Computed values

monoclinic HfO2 in P21/c, Mo on Hf's site, charge -2, spin 1, about C1 symmetry, nucleus: Hf with 7 O at 1.99 to 2.28 Å, 3.93 Å from the atom with the most spin by r²SCAN on HSE06 geometries (remark: hardly checked against measurements for such a metal; this charge is never the stable one; the isotropic part lacks core polarization) => isotropic component of the ¹⁷⁷Hf hyperfine tensor 5.09 MHz, b(¹⁷⁷Hf) in A∥ = a + 2b 0.31 MHz